Simulation summary

Sc8C2BiPb3 [Amm2] was studied in r2SCAN, where its formation energy equals -0.83 eV atom⁻¹.